First-principles data

We ran BEEF-vdW on Pb2Se3S (space group Fmm2) (remark: doubtful: the cell and its end members may not have kept one structure) and found that its mixing enthalpy with respect to I4/mcm PbSe₂ and I4/mcm PbS₂ is 11.07 meV per atom.